{"compound": "GaAlNP", "space_group": "P3m1", "method": "LDA", "atomic volume [A^3/atom]": 14.9}
{"compound": "Al2CTe", "space_group": "R3m", "method": "GGA-PBE", "E_form [eV per atom]": 0.03}
{"compound": "ZrSe", "space_group": "P63/mmc", "method": "PW91", "N(E) within ~0.2 eV of EF [states/eV per atom]": 0.373, "Fermi-surface average of vF [10⁵ m/s]": 4.170}
{"compound": "Pb2HfTiO6", "space_group": "R3m", "method": "GGA-PBE", "effective mass of electrons [m_0]": 1.14}